Simulation summary

HoLuTcH6 [F-43m]; r²SCAN (remark: 4f moments left out; the magnetic order is undecided); magnetization M: 0.07 Bohr magnetons per atom
InSbS [Pbam]; r²SCAN+rVV10; magnetization M: 0.00 Bohr magnetons per atom
Ti2Ag5C [P-3m1]; r²SCAN; magnetization M: 0.00 Bohr magnetons per atom
VWMo [P3m1]; r²SCAN; magnetization M: 0.00 Bohr magnetons per atom
Ca3Sc4O8 [P4332]; r²SCAN; magnetization M: 0.00 Bohr magnetons per atom
LaGdCuTiO6 [P-1]; r²SCAN+U; magnetization M: 0.00 Bohr magnetons per atom
RhSiSe [P213]; r²SCAN+rVV10; magnetization M: 0.00 Bohr magnetons per atom
NdCrS3 [P2_1/c]; r²SCAN (remark: 4f moments left out); magnetization M: 0.00 Bohr magnetons per atom
HfTi2O6 [Pbcn]; HSE06; magnetization M: 0.00 Bohr magnetons per atom
Rb4Sr28Sn11Bi28 [P23]; r²SCAN+rVV10; magnetization M: 0.00 Bohr magnetons per atom
LiNiAl2 [Fm-3m]; r²SCAN+rVV10; magnetization M: 0.00 Bohr magnetons per atom
RbSnBi [P6_3mc]; r²SCAN; magnetization M: 0.00 Bohr magnetons per atom
InCl3 (indium(III) chloride) [C2/m]; r²SCAN; magnetization M: 0.00 Bohr magnetons per atom
TlCuZrS3 [Cmcm]; r²SCAN; magnetization M: 0.00 Bohr magnetons per atom
BeGeB2N4 [I-42m]; r²SCAN; magnetization M: 0.00 Bohr magnetons per atom
FePdP [P4/nmm]; r²SCAN; magnetization M: 0.00 Bohr magnetons per atom
Nb19Ge5 [Pmmm]; r²SCAN; magnetization M: 0.00 Bohr magnetons per atom
Fe2VAl [P4/mmm]; r²SCAN (remark: the magnetic order is undecided); magnetization M: 0.00 Bohr magnetons per atom
SnIrO4 [Cmmm]; r²SCAN; magnetization M: 0.00 Bohr magnetons per atom
PdPtSi [P-62m]; r²SCAN; magnetization M: 0.00 Bohr magnetons per atom
KMnFeO4 [P2_1/m]; r²SCAN+U (remark: the magnetic order is undecided); magnetization M: 0.29 Bohr magnetons per atom
Ca3V2O8 (calcium orthovanadate) [C2/c]; HSE06; magnetization M: 0.00 Bohr magnetons per atom
Hf4Ta2C5 [R-3m]; r²SCAN+D4; magnetization M: 0.00 Bohr magnetons per atom
zavaritskite (bismuth oxyfluoride) [P4/nmm]; r²SCAN+rVV10; magnetization M: 0.00 Bohr magnetons per atom
Y3BiN2 [P63/mmc]; r²SCAN; magnetization M: 0.00 Bohr magnetons per atom
YIr(BO3)2 [R-3]; r²SCAN; magnetization M: 0.00 Bohr magnetons per atom
Pb4PoTe3 [Pm-3m]; r²SCAN+rVV10; magnetization M: 0.00 Bohr magnetons per atom
Sc3TiTa [Pnma]; r²SCAN; magnetization M: 0.00 Bohr magnetons per atom
Li2RhIr [P-6m2]; r²SCAN+rVV10 (remark: the magnetic order is undecided); magnetization M: 0.07 Bohr magnetons per atom
YAlN2 [I-42d]; r²SCAN; magnetization M: 0.00 Bohr magnetons per atom
HfTe3 (hafnium tritelluride) [P2_1/m]; vdW-DF3-opt2; magnetization M: 0.00 Bohr magnetons per atom
CrMn5Al2Si10 [P2]; r²SCAN; magnetization M: 0.00 Bohr magnetons per atom